Computed values

Crystal & Space group & Case & Method & Remark & Result \\
\hline
H3O⁺-mediated Ge–O bond hydrolysis in Ge(OH)–OGeOH (GeO cluster model) in aqueous solution & - & extra explicit waters: 3, etchant: 1 M, mechanism: associative & PBE0-D3(BJ)/SMD//B3LYP-D4 & this method missed its lab check; in ωB97M-V/SMD it lies below a neighboring minimum, so is no barrier from that side & G_rel of the 3rd TS (Ge-O bond-forming step, T = 25 °C, zero at separated reactants) 19.5 kJ mol⁻¹; ΔG_TS4 relative to the sum of the isolated reactants (Ge-O scission, T = 25 °C) 14.5 kJ mol⁻¹ \\
ordered Hf0.5Zr0.5O2 & Pc, monoclinic & (W_Hf + Y_Hf) complex, ordered alloy, ground-state structure in each charge state & DD-r2SCAN & not checked against measurements & relaxation volume in charge state 0 2.7 Å^3 \\
(0001) face of beta-Si3N4 carrying 6.0 NH2 sites and 6.0 NH sites per nm² & - & band of the scissor of NH2 bonded to Si (4 modes per cell) at the reacting site after the step Ru(dmbd)(CO)3 → Ru(dmbd)(CO)2* + CO (dmbd = 2,3-dimethylbutadiene), slab model with a cell area of 1.5 nm² & DFT-PBEsol & such values missed their lab check in r2SCAN+rVV10; the product may have lower forms & intensity-weighted band centre (harmonic) 1461 cm^-1 \\
GaAl3P4 & P-43m & vanadium (V, which isn't a vacancy) on Al's site, an ordered alloy & DFT-HSE06 & this method missed its lab check on levels & photoluminescence linewidth at 300 K for recombination of a valence-band hole with the defect in charge state -1 0.25 eV \\
monoclinic HfO2 & P21/c & Ti on Hf's site next to interstitial N, charge +2, spin 1/2, about C1 symmetry, nucleus: O with 1 N at 1.35 Å, 1 Ti at 2.18 Å and 2 Hf at 2.30 to 2.43 Å, 1.35 Å from the atom with the most spin & DFT-HSE06 & - & principal component of A(¹⁷O) with the smallest absolute value 7.91 MHz; principal component of A(¹⁷O) with the second-largest magnitude 10.4 MHz; oxygen-17 hyperfine interaction tensor eigenvalue farthest from zero -68.0 MHz; core spin-polarisation contribution to A_iso(¹⁷O) 19.0 MHz \\
gaseous MnCp(CO)2(PF3) & - & name: dicarbonyl(cyclopentadienyl)(trifluorophosphine)manganese & ωB97M-V//ωB97X-D3(BJ) & - & Mn 3d character of the excess-electron orbital in the relaxed anion 59 %; C 2p character of the excess-electron orbital in the relaxed anion 19 %; P 3s character of the excess-electron orbital in the relaxed anion 8 %; root-mean-square radius of the excess electron's orbital at the optimized anion geometry 1.7 Å \\
the reaction Rh(acac)(CO)2* → Rh(CO)2* + acac* on Rh(211) precovered with 11.2 H per nm² & - & 1.78 nm² cell, acac: acetylacetonate & optB88-vdW//rev-vdW-DF2 & the same calculation in rev-vdW-DF2 missed its lab check on clean surfaces' barriers & forward barrier Ea,fwd, referenced to the adsorbed reactant 0.40 eV; energy of the activated complex relative to the reactant in the gas phase -2.45 eV; transition-state destabilization relative to the clean surface, both energies referenced to the gas (positive = less stable) 1.26 eV \\
F_O defect in amorphous InGaZnO4 with a low mass density of 4.75 g cm⁻³ & - & mean value over the sites & DFT-r2SCAN & a learned potential made the glass; not checked against measurements & Fermi level, counted upwards from the conduction band minimum, at which the ion takes two electrons and parts into a neutral O vacancy and a distant ion (charge +1) 0.45 eV \\
Co/W(2 ML)/Mo(110) (single adatom, pseudomorphic film) & - & - & transition-state theory on r2SCAN+rVV10 & not checked against measurements; functionals disagree on its spin; the added element's arrangement is assumed & Γ_hop per path in the easiest direction at 25 °C 1200 s⁻¹; Γ_hop per path in the easiest direction at 100 °C 90000 s⁻¹; Γ_hop per path in the easiest direction at 250 °C 1.3e+07 s⁻¹; Γ_hop per path in the easiest direction at 400 °C 1.9e+08 s⁻¹ \\
germanium & - & (v_Ge + F_i) complex, at the measured lattice, charge 0, spin 1/2, about Cs symmetry, nucleus: Ge with 3 Ge at 2.46 to 2.57 Å and 1 F at 2.82 Å, 3.75 Å from the atom with the most spin, mean of 2 alike & r2SCAN on HSE06 geometries & sensitive to the k-mesh & spin-up minus spin-down electron count in the atom's Voronoi cell 0.012 electrons \\
α-cristobalite SiO2(101) with 4.9 single silanols per nm² & - & reaction O-H* + SiH2Me2 → O-SiHMe2* + H2 (first ligand exchange), 1.63 nm² cell & rev-vdW-DF2//r2SCAN+rVV10 & r2SCAN+rVV10 missed its lab check on barriers & activation energy from the adsorbed state 1.52 eV; transition-state energy relative to the separated reactants 1.15 eV; E(TS) − E(adsorbed products) 2.36 eV; overall barrier height including desorption, max(Ej − Ei) over all states i and later states j 1.52 eV \\
amorphous Ga-Zn mixed oxide with a molar Ga-to-Zn ratio of 1:2 & - & O atom (bonded to 1 Ga and 2 Zn at 1.83 to 1.96 Å), defect-free quenched configuration #4 & HSE06 on r2SCAN geometries & such values missed their lab check; a learned potential made the glass & ¹⁷O quadrupolar coupling constant C_Q 4.69 MHz \\
AlH(CH3)2* ⟶ AlH(CH3)* + CH3* on Al/Sc-terminated Al3Sc(111) with an Br areal density of 8.6 atoms per nm² & - & periodic surface cell of 1.16 square nanometres & rev-vdW-DF2 & this method puts whole depositions too far uphill; an adsorbed state may be short-lived & ΔE_rxn (species adsorbed separately) 0.62 eV \\
initially bare diamond(100), with symmetric dimers (2×1), then modified (added F: 2.0 per nm²) & - & recoil ejection of F from the surface, outward normal impulse on an outermost fluorine atom bound to 1 surface carbon atom, 1.01 nm² simulation cell at 0 K & RPBE on r2SCAN geometries & the same calculation in r2SCAN missed its lab check on differences between elements' cohesive energies & unrelaxed removal energy of neutral F (all atoms fixed) 4.91 eV \\
the reaction HCO* → CH* + O* on Si-terminated Mo5Si3(110) & - & - & rev-vdW-DF2 & this method missed its lab check & forward barrier Ea,fwd, referenced to the adsorbed reactant 0.65 eV \\
LaF3(0001) & - & reaction La(SCH3)* + F* + CH3SH(g) → La(SCH3)2* + HF(g) at a top La atom (originally bonded to 9 F), 1.33 nm² cell & HSE06-D3(BJ)//r2SCAN+rVV10 & not checked against measurements & reaction energy for uptake of the ligand 0.41 eV \\
cleavage of the Ge–O bond by H3PO4 in water for the Ge(OH)3-OSiH3 cluster model of oxidized SiGe & - & no explicit water beyond the model, etchant concentration 1 mol·L⁻¹, secondary associative path (not the lowest found) & LC-ωPBE-D3(BJ)/SMD//B3LYP-D4 & this method missed its lab check & effective activation Gibbs energy at 25 °C (maximum rise above the lowest preceding minimum, reactants included) 51.1 kJ mol⁻¹ \\
La2Si2O7 (amorphous) & - & one Ar atom, guest at the saddle point, in the migration bottleneck of one glass model, centred 1.72 Å from the nearest atom before gas insertion, tightest contact Ar to O 2.69 Å & r2SCAN+rVV10 & a learned potential made the glass; bonds of the glass change; what the saddle joins is unconfirmed; the top is approximate, as no saddle converged & maximum guest harmonic frequency in the frozen-host approximation 250 cm^-1; harmonic vibrational frequency of the guest's 2nd highest mode with the glass atoms frozen 180 cm^-1 \\
CdTe:N (F-43m, N_N = 9.0×10²⁰ cm⁻³, 6.25% of Te sites) & - & non-SOC calculation, ordered array of charge-neutral dopants, undoped r2SCAN+rVV10 cell parameters & LAK on r2SCAN geometries & the same calculation in HSE06 missed its lab check & increase in the optical absorption threshold energy -0.036 eV; hole conductivity effective mass 0.708 m₀; unscreened plasma energy ħω_p 1.33 eV \\
lithium metaniobate & R3c, rhombohedral & (10-10) cleavage, LiNbO3-type structure, cleaved across a 1.13 Å interplanar gap, O-terminated on both faces & PBEsol on rescaled r2SCAN geometries & not checked against measurements; a lower magnetic state may have been missed; a lower structure may be missing; may depend on the slab's thickness & relaxed work of separation W_sep in the 1×1 surface cell (both surfaces combined) 2.21 J/m2 \\
a (110) superlattice of perovskite SrTiO3 and SrZrO3 & - & 3 and 1 cation planes in turn, stress-free, space group P21, pseudocubic axes a ≤ b & DFT-PBEsol & the same calculation in PBEsol on the r2SCAN+rVV10 structure missed its lab check & ε∞ along a 5.66; ε^∞_bb 5.73; high-frequency dielectric constant along c 5.28 \\
4H-carborundum & - & Fe_Si, 4H, Si(h) site, charge state +2, 2 unpaired electrons, free-carrier scattering neglected, directionally averaged & PBEsol (partly with r2SCAN force constants) + T-matrix and Boltzmann transport & the same calculation in r2SCAN missed its lab check on dopants that give free carriers; the defect's scattering is probably a little low; leaves out scattering by the defect's spin or reorientation; from a small supercell, whose images affect the defect strongly; sensitive to a small gap between the defect's levels & defect concentration at which κ_latt(300 K) is 10% below its defect-free value 6.6e+18 cm^-3; defect concentration at which κ_latt(300 K) is 50% below its defect-free value 1.1e+20 cm^-3 \\
H atom in an interstitial position near the boundary between orthorhombic Hf0.5Zr0.5O2(100) and amorphous Al2O3 & - & 3.6 Å deep in the amorphous Al2O3 measured from interface #1, number of bonds: 1 to O for charge +1 e, 2 to Al for charge -1 e & TASK & one site in one model; includes a wider rearrangement of the stack; the same calculation in HSE06 missed its lab check & trap level Et(+1/-1) referenced to EV of orthorhombic Hf0.5Zr0.5O2 3.37 eV \\
fragmentation of an isolated Mn(CF3)(CO)5 molecule into Mn(CO)5⁻ and CF3 upon electron attachment & - & - & r2SCAN-D4//ωB97X-D3(BJ) & not checked against measurements; the double hybrid and the other functionals disagree & thermochemical reaction threshold ΔE(0 K) -0.54 eV \\